Task: estimate the r²SCAN result for Ca3ZnGa [No. 63].
Answer: formation energy -0.3 eV per atom

Task: estimate the r²SCAN result for Y2Ni4AlGe3 [No. 115].
Answer: formation energy -0.7 eV per atom

Q: What does r²SCAN give for Y4GePS2 [P2/m]?
A: The formation energy is -1.9 eV per atom.

Q: What does r²SCAN give for Ba2Ag2F7 [No. 12]?
A: The formation energy is -2.8 eV per atom.

Q: What does r²SCAN give for Sr5Ga3 [I4/mcm]?
A: The formation energy is -0.4 eV per atom.

Task: estimate the r²SCAN result for Tl3B3S10 [No. 2].
Answer: formation energy -0.4 eV per atom

Q: What does r²SCAN give for La2YbSnO6 [No. 148]?
A: The formation energy is -3.1 eV per atom.

Task: estimate the r²SCAN result for BiMgS2Cl [C2/m].
Answer: formation energy -1.2 eV per atom

Task: estimate the r²SCAN result for NiCu5Ga2 [No. 123].
Answer: formation energy -0.1 eV per atom

Q: What does r²SCAN give for Ca2Sc2Ge2O [No. 139]?
A: The formation energy is -1.6 eV per atom.

Task: estimate the r2SCAN+U result for Fr2MnF6 [No. 225].
Answer: formation energy -2.9 eV per atom

Q: What does r²SCAN give for TaRh6Be5 [No. 71]?
A: The formation energy is -0.7 eV per atom.

Task: estimate the r²SCAN result for Sc3Hf2N4 [C2/m].
Answer: formation energy -1.9 eV per atom

Q: What does r²SCAN give for Ti2MoRh9 [P4/mmm]?
A: The formation energy is -0.5 eV per atom.

Q: What does r²SCAN give for Fe2AlGe [P4/mmm]?
A: The formation energy is 0.0 eV per atom.

Q: What does r2SCAN+rVV10 give for K3BSe3 [No. 15]?
A: The formation energy is -1.1 eV per atom.

Task: estimate the r²SCAN result for FrHgF5 [No. 74].
Answer: formation energy -1.7 eV per atom

Q: What does r2SCAN+U+rVV10 give for Co5FeO12 [No. 12]?
A: The formation energy is -0.9 eV per atom.

Task: estimate the r2SCAN+rVV10 result for La2NiP [No. 63].
Answer: formation energy -1.0 eV per atom

Q: What does r²SCAN give for La5Sn2C2 [No. 55]?
A: The formation energy is -0.6 eV per atom.

Q: What does r2SCAN+U give for NaMnMoF6 [No. 163]?
A: The formation energy is -2.9 eV per atom.

Q: What does r²SCAN give for TiAl28 [No. 217]?
A: The formation energy is 0.0 eV per atom.

Task: estimate the r²SCAN result for MgPt2Si2 [C2/m].
Answer: formation energy -0.7 eV per atom

Q: What does r²SCAN give for MgHfPd2 [No. 225]?
A: The formation energy is -0.7 eV per atom.

Task: estimate the r2SCAN+rVV10 result for C6H3F3 [C2/c].
Answer: formation energy -0.5 eV per atom

Q: What does r²SCAN give for BaIr2Ga2 [No. 70]?
A: The formation energy is -0.6 eV per atom.

Task: estimate the r2SCAN+rVV10 result for PmInSnBr6 [No. 163].
Answer: formation energy -1.4 eV per atom

Task: estimate the r²SCAN result for Nb4Rh5Ga [No. 47].
Answer: formation energy -0.5 eV per atom

Task: estimate the r²SCAN result for SrIrSbO6 [No. 163].
Answer: formation energy -1.7 eV per atom

Task: estimate the r2SCAN+rVV10 result for Tl3CePu2Te6 [No. 12].
Answer: formation energy -1.1 eV per atom

Q: What does r2SCAN+U give for NaMn3O8 [No. 12]?
A: The formation energy is -1.4 eV per atom.

Measurements on Sc2W3O12 (Pbcn) find a formation enthalpy of -4657 kJ/mol, or -2.839 eV/atom.
Task: estimate the r²SCAN result for Sc2W3O12 (scandium tungstate) [No. 13].
Answer: formation energy -2.8 eV per atom